DFT results

formula & symmetry & case & functional & remark & result \\
\hline
V3GeN & Cmcm & r2SCAN-optimized geometry with lattice parameters a < c < b & DFT-HSE06 & a lower, magnetic state may exist & G/A (ballistic) across (001) 0.526 ×10¹⁵ S/m²; G/A (ballistic) across (100) 0.529 ×10¹⁵ S/m²; G/A (ballistic) across (010) 0.528 ×10¹⁵ S/m²; G/A (ballistic) across (110) 0.532 ×10¹⁵ S/m²; G/A (ballistic) across (101) 0.561 ×10¹⁵ S/m²; G/A (ballistic) across (011) 0.572 ×10¹⁵ S/m² \\
Rh-Pb compound Rh4Pb5 & Fmmm & structure optimized with r2SCAN, axes chosen so that c > b > a & LAK & - & G/A (ballistic) across (111) 0.248 ×10¹⁵ S/m² \\
Sc5Re2C7 & Cmmm & r2SCAN structure, axes c < a < b & LAK & - & G/A (ballistic) across (111) 0.297 ×10¹⁵ S/m² \\
FeB-type HfSi & - & r2SCAN-optimized geometry with lattice parameters b < c < a & r2SCAN + SOC & - & G/A (ballistic) across (111) 0.192 ×10¹⁵ S/m² \\
yttrium rhodium germanide Y2Rh3Ge & R-3m & - & DFT-r2SCAN & not checked against measurements & G/A (ballistic) across (0001) 0.754 ×10¹⁵ S/m²; G/A (ballistic) across (10-10) 0.438 ×10¹⁵ S/m²; G/A (ballistic) across (11-20) 0.423 ×10¹⁵ S/m²; G/A (ballistic) across (10-11) 0.496 ×10¹⁵ S/m²; orientation-averaged ballistic conductance per unit area 0.555 ×10¹⁵ S/m² \\
lithium calcium silicide LiCaSi2 & Pnma & DFT-r2SCAN optimised structure, b_0 < a_0 < c_0 & LAK & - & G/A (ballistic) across (001) 0.185 ×10¹⁵ S/m²; G/A (ballistic) across (100) 0.202 ×10¹⁵ S/m²; G/A (ballistic) across (010) 0.364 ×10¹⁵ S/m²; G/A (ballistic) across (110) 0.355 ×10¹⁵ S/m²; G/A (ballistic) across (101) 0.193 ×10¹⁵ S/m²; G/A (ballistic) across (011) 0.352 ×10¹⁵ S/m² \\
Sr-Au compound Sr7Au3 & P63mc & geometry optimized at the r²SCAN level & DFT-PBEsol & - & G/A (ballistic) across (0001) 0.190 ×10¹⁵ S/m²; G/A (ballistic) across (10-10) 0.175 ×10¹⁵ S/m²; G/A (ballistic) across (11-20) 0.176 ×10¹⁵ S/m²; G/A (ballistic) across (10-11) 0.182 ×10¹⁵ S/m² \\
breithauptite (NiSb) & P63/mmc & - & RPBE & not checked against measurements & G/A (ballistic) across (0001) 0.795 ×10¹⁵ S/m²; G/A (ballistic) across (10-10) 0.785 ×10¹⁵ S/m²; G/A (ballistic) across (11-20) 0.794 ×10¹⁵ S/m²; G/A (ballistic) across (10-11) 0.766 ×10¹⁵ S/m²; orientation-averaged ballistic conductance per unit area 0.771 ×10¹⁵ S/m² \\
LuAu3 & Pmmn & r2SCAN structure, axes a < c < b & LAK & - & G/A (ballistic) across (111) 0.513 ×10¹⁵ S/m² \\
Li2ZnSi & P63/mmc & r2SCAN structure & DFT-r2SCAN & - & G/A (ballistic) across (0001) 0.0720 ×10¹⁵ S/m²; G/A (ballistic) across (10-10) 0.204 ×10¹⁵ S/m²; G/A (ballistic) across (11-20) 0.204 ×10¹⁵ S/m²; G/A (ballistic) across (10-11) 0.191 ×10¹⁵ S/m² \\
La-Pt compound LaPt & Cmcm & - & DFT-r2SCAN & not checked against measurements & G/A (ballistic) across (111) 0.726 ×10¹⁵ S/m²; orientation-averaged ballistic conductance per unit area 0.676 ×10¹⁵ S/m² \\
anti-NiAs-type NbN & - & geometry optimized at the r²SCAN level & r2SCAN + SOC & - & G/A (ballistic) across (0001) 0.336 ×10¹⁵ S/m²; G/A (ballistic) across (10-10) 0.266 ×10¹⁵ S/m²; G/A (ballistic) across (11-20) 0.274 ×10¹⁵ S/m²; G/A (ballistic) across (10-11) 0.290 ×10¹⁵ S/m² \\